Task: estimate the r2SCAN+U result for triclinic CuNbO3 (P-1, no. 2).
Answer: ΔE_f -2.2 eV atom⁻¹